Q: What does DFT-LDA give for a two-dimensional crystal of 3R-niobium disulfide (N = 3 layers)?
A: The WF is 6.34 eV.